La2SbI2 [R-3m], orbitals: I La Sb by r2SCAN+rVV10 -> I-s character of the states at the Fermi energy in an isolated layer 0.00 %, proportion of iodine p states in the Fermi-level density of states of the isolated monolayer 5 %, La-s character of the states at the Fermi energy in an isolated layer 0.00 %, monolayer La(d) PDOS fraction at EF 77 %, relative La f contribution to the DOS at the Fermi level of the freestanding monolayer 12 %, Sb-s character of the states at the Fermi energy in an isolated layer 0.00 %